Computed values

- HCOOH* dissociation to CHOH* + O* on C<sub>6</sub>H<sub>6</sub>/Mo(110) with 1.7 C<sub>6</sub>H<sub>6</sub> species/nm², simulation cell of 1.75 nm² in the surface plane: harmonic transition-state theory on optB88-vdW//rev-vdW-DF2 (remark: the same calculation in rev-vdW-DF2 missed its lab check on clean surfaces' barriers; the barrier may be too high, as the path starts above the reactants' lowest state) log10 of the forward rate coefficient in s⁻¹ at 200 °C 9.0, log10 of the forward rate coefficient in s⁻¹ at 300 °C 9.8, log10 of the forward rate coefficient in s⁻¹ at 400 °C 10.4, log10 k<sub>b</sub> (s⁻¹ per site, unit coverages) at 300 °C -0.3
- amorphous Al<sub>2</sub>O<sub>3</sub> with a surface OH density of 7.2 nm⁻², surface O atom (bonded to 2 Al; 4.9 Å below the adsorbate-free surface's top heavy atom) beside reacted ZrCp(NMe2)3 (turned into C11H24N3Zr (with H from the slab, on O)), surface concentration Γ = 0.45 nm⁻²: r²SCAN ΔSCF on r²SCAN+rVV10 geometries (remark: its lab check passed, but had no case like this; one small patch, and a learned potential made the glass; the surface is metastable, as it has a lower form; other products may be lower) binding energy E<sub>b</sub> of the oxygen 1s level with respect to the vacuum level of the surface without adsorbates (calibrated to one measured line) 534.59 eV, oxygen 1s core-electron binding energy shift (ΔCEBE) from the same level in the substrate -1.44 eV, ΔBE_initial(O 1s) vs. substrate peak -1.33 eV, screening component of the substrate-referenced oxygen 1s binding-energy shift -0.11 eV
- free-standing (001) slab of antipolar orthorhombic (Pbca) Hf<sub>0.5</sub>Zr<sub>0.5</sub>O<sub>2</sub> with 6 cation layers, indexed to a 10.0 × 5.2 × 5.1 Å unit cell, Hf and Zr on alternate planes, unpassivated slab, 1 Sr in place of Hf and 1 missing O per 53 Å² in-plane cell, dopants in the innermost layers: r²SCAN+rVV10 (remark: not checked against measurements; the doped film is only metastable) average effective coordination number (ECN) of strontium atoms 7.3, average bond length around strontium 2.476 angstrom, avg. Sr partial charge (Bader) 1.59 e, min. V_O–Sr spacing 2.07 angstrom, average change in bond vectors far from the dopants 0.13 angstrom
- zinc-blende CdTe (F-43m), As on Te's site: r²SCAN+rVV10 number of unpaired spins in charge state 0 1, number of unpaired spins in charge state -1 0.0
- (0001)-oriented wurtzite AlN between shorted (111)-oriented platinum electrodes, 8 cation planes thick, fcc Pt strained to fit the film, abrupt single-domain model, with 1/3 N added for each outermost cation at its top interface, polarized away from the top interface: LDA on r²SCAN+rVV10 geometries (remark: not checked against measurements; an electrode reconstructed; an electrode reconstructed in the reference capacitor; includes any change in the interface's reconstruction) uncorrected N incorporation energy at the stoichiometric interface, referenced to N<sub>2</sub> at 0 K 0.56 eV per N added
- Rh(111) (clean surface), N atom (in a molecule with no bond to the surface; bonded to 2 C and Si) of intact adsorbed SiH3(NiPr2), surface concentration Γ = 1.01 nm⁻²: r²SCAN on r²SCAN+rVV10 geometries (remark: at best metastable, as a reacted form is lower; the hole is probably overscreened in this small cell) Q<sub>Bader</sub> of N (final state, incl. core-hole charge) -1.35 e, core-hole-induced increase in the adsorbate's Bader electron count (overestimates CT) 0.33
- interstitial Fe near the interface of SiO2 on Si(001) (model 2), 1.5 Å into the Si from interface 1, bonded to 4 O at charge +2, bonded to 6 Si at charge -2, Fermi level at the VBM of Si, against bcc Fe: HSE06 (remark: one site in one model; includes a wider rearrangement of the stack; the defect moves or rebonds away from this site; a hybrid's energy for a metal is a doubtful reference; not checked against measurements) formation energy of the defect with charge q = 0 2.13 eV
- Ir(MeCp) adsorbed on Ir(100): r²SCAN+rVV10//rev-vdW-DF2 (remark: the same calculation in rev-vdW-DF2 missed its lab check) reaction energy of formation from solid iridium, gaseous CH<sub>4</sub> and gaseous H<sub>2</sub> 4.69 eV
- rock-salt PbSe, point defect Ga<sub>Pb</sub>: r²SCAN+rVV10 with HSE06 band edges (remark: this method missed its lab check on levels) zero-phonon transition energy for electron capture by the q = 0 defect 0.56 eV
- As<sub>2</sub>Se<sub>3</sub> glass, reaction Se-Se + H2 → Se-H + H-Se of one molecule with one Se-Se bond, at one 2.36 Å bond picked as typical, with the attacked Se bonded to 1 Se and 1 As, and the leaving Se to 1 Se and 1 As at an angle of 108° to the bond, at the transition state: r²SCAN+rVV10 (remark: a learned potential made the glass; other bonds change too) Bader effective charge of the Se being attacked -0.44 e, QTAIM charge of the leaving Se atom -0.10 e, partial charge (Bader) on the attacking H of the molecule 0.10 e, Bader effective charge of the H atom that undergoes transfer -0.13 e
- amorphous GaZnO_x (Ga/Zn = 1/2), O atom (neighbours Zn at 1.93 Å (which has 4 O), Zn at 1.97 Å (4 O), Zn at 2.14 Å (5 O), Zn at 2.24 Å (4 O); 2.74 Å from the defect) at interstitial H (charge -1; as H on metal; nearest metals Zn at 1.6 Å, Zn at 1.7 Å, Zn at 2.3 Å, Zn at 2.5 Å and Ga at 2.9 Å): r2SCAN (remark: such values missed their lab check; a learned potential made the glass; usually not the lowest form at this charge; the sign means little, as η is near 1) ¹⁷O C_Q 2.36 MHz, electric field gradient asymmetry parameter 0.92
- bare wurtzite ZnO(10-10), C atom (in C6H18N3Zr; bonded to 3 H and N; one of 6 alike) of the adsorbed product of the step Zr(NMe2)4 → Zr(NMe2)3* + NMe2*, coverage 0.75 per nm²: HSE06 ΔSCF on r²SCAN+rVV10 geometries (remark: not checked against measurements; the product may have lower forms) C 1s core-level binding-energy shift relative to C bonded to 3 H and N in gaseous Zr(NMe2)4, averaged over 8 such atoms 0.37 eV
- amorphous In-Ga-Zn oxide (In:Ga:Zn = 2:1:1), O atom (bonded to 3 In and 1 Ga; 2.89 Å from the defect) at interstitial H (charge -1; as a hydroxyl; nearest metals Ga at 2.2 Å, Zn at 2.3 Å, In at 2.4 Å, In at 3.0 Å and In at 3.0 Å): LAK on r²SCAN geometries (remark: such values missed their lab check; a learned potential made the glass; it may ionize in a larger cell; metals trap two of the electrons, and in HSE06 such forms are almost never as stable as charge +1) ¹⁷O C_Q -1.91 MHz
- cluster of 4 Au atoms on the bare InP(110) surface, best structure from the search, no reaction with the substrate: PBEsol (remark: the same calculation in r2SCAN+rVV10 missed its lab check; rests on an intact structure that is metastable against reacting with the surface; the flat form isn't level) formation energy per atom relative to the bulk metal 0.55 eV, cluster binding energy per atom with respect to atoms in vacuum (> 0 if bound) 3.18 eV, energy required to break up into separate 2- and 2-atom clusters on the surface 0.04 eV
- gaseous BMe2(Me-amd)⁺, doublet, cation of: (N,N'-dimethylacetamidinato)dimethylborane: ωB97X-D3(BJ) zero-point vibrational energy 5.706 eV
- amorphous oxide with a metal composition of In:Ga:Zn = 2:3:1, O atom (bonded to 1 In and 2 Ga; 3.17 Å from the defect) at an O vacancy (charge +2; the missing O was bonded to 1 In and 2 Ga; nearest metals Ga at 1.9 Å, Ga at 2.3 Å, In at 2.5 Å, In at 3.0 Å and Ga at 3.2 Å): r2SCAN (remark: such values missed their lab check; a learned potential made the glass) ¹⁷O C_Q 4.73 MHz, electric field gradient asymmetry parameter 0.54
- Hf1 O4 Zr1 (#7), Al<sub>Hf</sub>–C<sub>O</sub>, polar orthorhombic phase, Hf and Zr in alternate (001) planes, charge +3, at a 3-fold site of O, C1 symmetry, local vibrational mode: the 2nd highest of 3, an asymmetric O-C-O stretch: r2SCAN mode kinetic energy fraction on the defect C 0.67, fraction of the mode's kinetic energy on one O atom 1.30 Å from the defect C atom 0.25, fraction of the mode's kinetic energy on one O atom 1.29 Å from the defect C atom 0.07
- Al1 As1, C<sub>As</sub>–H<sub>i</sub>, charge -2, C2v symmetry, local vibrational mode: the 13th highest of 14, mostly of atoms other than the defect's H and C, in a phonon gap: r2SCAN mode kinetic energy fraction on Al at 1.98 Å from the defect C atom (higher value of 2 such neighbors) 0.23, fractional contribution to the mode's kinetic energy from the smaller contributor of 2 aluminum atoms 1.98 Å from the defect's carbon 0.20, mode kinetic energy fraction on the larger contributor of 2 nearby As atoms 0.11, fraction of the mode's kinetic energy on a nearby As atom (smaller contribution of 2 such atoms) 0.10, mode kinetic energy fraction on the defect C 0.09, mode kinetic energy fraction on Al at 1.79 Å from the defect H atom (higher value of 2 such neighbors) 0.03
- monoclinic ZrO<sub>2</sub>, point defect Pb<sub>Zr</sub>, net spin moment: 0 μB for charge 0, 1 μB for charge -1: DD-r²SCAN (remark: one charge is never the lowest (negative U); such values missed their lab check) vertical photoluminescence energy for electron capture at charge 0 1.19 eV, vertical absorption energy for exciting an electron from the defect at charge -1 to the conduction band 3.56 eV
- H<sub>3</sub>PO<sub>4</sub>-assisted water cleavage of the B–N bond, BN cluster model B(NH<sub>2</sub>)(OH)-NHB(NH<sub>2</sub>)<sub>2</sub>, aqueous, 3 additional explicit H₂O, etchant at 1 mol L⁻¹, associative reaction path: LC-ωPBE-D3(BJ)/SMD//B3LYP-D4 (remark: this method missed its lab check; the change with temperature is unreliable; probably overstates the barrier, as another protonated group would leave first) log10 of the pseudo-first-order Eyring rate constant per bond in s⁻¹ at 80 °C and 1 mol/L etchant 6.5, log10 of the pseudo-first-order Eyring rate constant per bond in s⁻¹ at 160 °C and 1 mol/L etchant 5.5
- N3 Nb4 (#139), point defect Cl<sub>i</sub>, Cl absorbed from Cl<sub>2</sub> gas into its preferred site, coordinated to 6 Nb and 12 N: r²SCAN+rVV10 on rescaled r²SCAN geometries (remark: not checked against measurements) solution energy without ZPE correction 2.34 eV, zero-point-corrected dissolution energy (zero-point term from r²SCAN) 2.37 eV
- Ga<sub>2</sub>O<sub>3</sub> in the amorphous phase, O atom (bonded to 3 Ga; 3.61 Å from the defect) (the higher in coupling of 2 such) at interstitial H (charge -1; as a hydroxyl; nearest metals Ga at 2.3 Å, Ga at 2.5 Å, Ga at 2.7 Å, Ga at 2.8 Å and Ga at 3.0 Å): LAK on r²SCAN geometries (remark: such values missed their lab check; a learned potential made the glass; metals trap two of the electrons; includes a lasting rearrangement of the glass) ¹⁷O C_Q 5.32 MHz
- monolayer TaOClI in the NbOI<sub>2</sub> structure, Cl on the upper side and I on the lower side, relaxed from a polar start: HSE06 on r²SCAN+rVV10 geometries (remark: not checked against measurements; it has no polar well) calculated bandgap energy 1.8 eV
- individual Nb adatom at the Au(111) B-step with triangular microfacets: transition-state theory on r²SCAN+rVV10 (remark: this method missed its lab check on barriers; only a scale, as the barrier is under 3 kT) Γ<sub>hop</sub> per path on the terrace at 400 °C 1.6e+11 s⁻¹